Calculated properties

r2SCAN meta-GGA predicts that Li3LuO3 (P21/m) has a volume of 10 Å³/atom.

r2SCAN meta-GGA predicts that SrCaCu2Al (Imm2) has a volume of 23 Å³/atom.

r2SCAN meta-GGA predicts that Pd5Au4Sn (P4/m) has a volume of 16 Å³/atom.

r2SCAN+rVV10 predicts that Sc2HfGe7Te12 (C2/m) has a volume of 29 Å³/atom.

r2SCAN0 predicts that Ba35ZnO36 (P3m1) has a volume of 20 Å³/atom.

r2SCAN+rVV10 predicts that PtSbAs (Pca21) has a volume of 20 Å³/atom.

r2SCAN meta-GGA predicts that La2Pt6Si (P-3m1) has a volume of 19 Å³/atom.

r2SCAN meta-GGA predicts that Hf2Ta5W2N10 (Pmm2) has a volume of 12 Å³/atom.